Computed values

Q: What does PBE give for Mg3ZnO4 (Imm2) (+2% uniaxial strain along [100])?
A: The cell length a is 3.585 Å, the cell parameter along the b axis is 8.556 Å, the unit cell dimension c is 6.001 Å, the mass density is 3.650 g/cm³, the nearest-neighbor distance averaged over all atoms is 2.031 Å and the shortest Mg–neighbor distance in the first coordination shell is 2.025 Å.

Task: estimate the PBEsol result for Ge3Si3N8 (Pm) (-0.75% uniaxial strain along [010]).
Answer: cell length a 7.827 Å, cell parameter along the b axis 2.970 Å, unit cell dimension c 7.855 Å, mass density 4.337 g/cm³, nearest-neighbor distance averaged over all atoms 1.760 Å and shortest Si–neighbor distance in the first coordination shell 1.724 Å

Task: estimate the PBEsol result for monoclinic Si2CGe (Pm, no. 6) (+2.4% [001] uniaxial strain).
Answer: cell length a 5.754 Å, cell parameter along the b axis 3.424 Å, unit cell dimension c 6.281 Å, mass density 3.778 g/cm³, nearest-neighbor distance averaged over all atoms 2.057 Å and shortest Si–neighbor distance in the first coordination shell 1.921 Å

Task: estimate the PBE+D3(BJ) result for trigonal SnMoS3Se (P3m1, no. 156) (at 6 GPa).
Answer: cell length a 3.338 Å, unit cell dimension c 11.33 Å, mass density 5.920 g/cm³, nearest-neighbor distance averaged over all atoms 2.496 Å and mean Sn-site bond distance (CN = 6) 2.531 Å